Simulation summary

[GGA-PBEsol] PtPd2Te4Se2 (Cm), S_Se defect (next to 3 Pd), substitution level 1/6 (remark: doubtful: the average over energy may be far from the value at the Fermi level itself, and can even change the other way): density of states within about 0.4 eV of the Fermi energy = 0.411 states/eV per atom
[HSEsol] La-Ir-Ga compound La2Ir3Ga (R-3m), Pt_Ir defect, substitution level 1/12: density of states within about 0.4 eV of the Fermi energy = 0.406 states/eV per atom